First-principles data

compound; symmetry; system; theory; remark; result
Cu2CdSiSeTe3; Cm; -3% uniaxial strain along [100], other dimensions held; PET-MAD-S 1.6 (machine-learned potential); without LO-TO splitting; highest zone-center phonon frequency 378 cm-1
K6H4IBr; C2/m; -; optB88-vdW; doubtful; mean electron effective mass 0.57 m_e
anti-CdI2-type dititanium oxide; -; -; vdW-DF2; -; volume 12.9 Å³/atom
HgCdSTe; P3m1; -; r²SCAN; doubtful; "mean lattice thermal conductivity at 300 K 1.013 W/(m K); lattice thermal conductivity across the c axis at 300 K 1.116 W/(m K); lattice thermal conductivity along the c axis at 300 K 0.808 W/(m K); mean lattice thermal conductivity at 300 K with a single isotope of each element 1.019 W/(m K)"